compound & space group & system & experiment & theory & calculated band gap [eV] \\
\hline
Th2CN & R-3m & - & - & DFT-HSE06 & 0.00 \\
Mg$_{3}$GeTe & R$\bar{3}$m & - & - & an optimally tuned hybrid with spin-orbit coupling & 1.17 \\
Rh2O3(II)-type In$_{2}$O$_{3}$ & - & - & In2O3 (Ia-3): band gap = 2.72 eV (single crystal, indirect, optical absorption) & DFT-HSE06 & 2.54 \\
RaPo & Fm$\bar{3}$m & start: r²SCAN & - & GW (G0W0 from r2SCAN) & 2.85 \\
Mg$_{2}$SeS & Pmmn & - & - & DD-RSH-CAM with spin-orbit coupling & 4.09 \\
scheelite-type HfSiO4 & I41/a & - & HfSiO4 (amorphous): band gap = 6.0 eV & HSEsol & 6.73 \\
Ca$_{3}$BiI$_{3}$ & Pmmm & - & - & DD-RSH-CAM with spin-orbit coupling & 1.96 \\
open-framework Si (Si24) & - & - & band gap = 1.3 eV (orthorhombic o-Si24 (CAS zeolite type), quasidirect, approximate) & DD-RSH-CAM & 0.99 \\
LuCuZnSe3 & R3m & - & - & DD-r2SCANH with spin-orbit coupling & 2.03 \\
Sn3Se2S & Pnma & - & - & DD-r2SCANH with spin-orbit coupling & 0.99 \\
GaAlTeO$_{6}$ & P4$_{2}$nm & - & - & DFT-HSE06 & 3.69 \\
InGaS$_{2}$ & C2/c & - & - & r2SCAN+rVV10 & 1.61 \\
CuGaSeS & I2$_{1}$2$_{1}$2$_{1}$ & - & CuGaSeS (I-42d): optical gap = 1.92 eV (temperature not clearly stated, probably 77 K, absorption) & r2SCANh & 1.66 \\
InAlO$_{3}$ & R3c & - & - & G0W0 with spin-orbit coupling & 4.80 \\
Rb$_{2}$BaCa$_{2}$HfO$_{6}$ & C2/m & - & - & HSEsol & 4.38 \\
CaZrN2 & C2/c & - & - & DFT-HSE06 & 1.28 \\
RhPt5Ge2 & P-1 & - & - & DFT-r2SCAN & 0.00 \\
MgCdGe$_{2}$N$_{4}$ & P2$_{1}$ & - & - & HSE06+D3 & 3.21 \\
CaAs2O6 & P-31m & - & - & DFT-HSE06 & 5.71 \\
In$_{3}$GaO$_{6}$ & Ia$\bar{3}$ & - & - & DFT-HSE06 & 2.80 \\
Mg30SiTe32 & Cm & - & - & DFT-HSE06 & 1.68 \\
anatase TiO$_{2}$ & - & - & band gap = 3.2 eV (anatase, bulk value) & r2SCAN+rVV10 & 2.51 \\
BaCu$_{2}$ZrS$_{4}$ & P222$_{1}$ & - & - & DFT-HSE06 & 2.43 \\
NiPd$_{3}$GeSb$_{3}$ & Pm & - & - & DFT-r2SCAN & 0.00 \\